Computed values

[PBEsol+DMFT] Ba2Li2CoO2Se2 (I4/mmm): largest lasting moment of a d shell in the paramagnet = 2.838 μB, largest instantaneous moment of a d shell = 2.878 μB
[DFT (r2SCAN)] HgSc4As4Se (R3m): volume = 28.5 Å³/atom
[rev-vdW-DF2] C54 RuAl2, ε_biax = +0.5% in the (100) plane (remark: doubtful: the gap is so narrow that the bands may be crossed or inverted): computed smallest direct gap = 1.177 eV
[SevenNet-0 (machine-learned potential)] Zr4InN2S (No. 187): shear modulus (Hill average) = 49.13 GPa, Young's modulus (Hill average) = 132.1 GPa, elastic constant C11 = 197.6 GPa, elastic constant C12 = 97.49 GPa, elastic constant C13 = 120.3 GPa, elastic constant C33 = 206.6 GPa